Simulation summary

At the PBEsol level, the band of the O-H stretch of hydrogen-bonded OH bonded to Si (one mode per cell) at the reacting site after the step O-Hf(OMe)3* → O-HfH(OMe)2* + H2C=O (earlier: Hf(OMe)4 monomer binds at O-H and loses OMe as MeOH) on α-cristobalite SiO2(101) with a single-silanol density of 4.9 nm⁻² (1.6 nm² surface cell) (remark: not checked against measurements; another conformer than in r2SCAN+rVV10; the product may have lower forms) shows an infrared intensity (per cell, field normal to the surface) of 320 km/mol.
According to r²SCAN+rVV10, the band of the symmetric Hf-Cl stretch of Cl bonded to Hf (mixed with the motion of the slab's own bonds; one mode per cell) at the reacting site after the step O-H* + O-HfCl3* → (O)2HfCl2* + HCl (earlier: HfCl4 binds at O-H and loses Cl as HCl) on (2×1)-reconstructed Si(100) surface with each dimer capped by one OH and one H and all OH on the same side of the row (1.2 nm² surface cell) (remark: not checked against measurements; the product may have lower forms; less sure, as it couples to atoms that were held) has an infrared intensity (per cell, field normal to the surface) of 18 km/mol.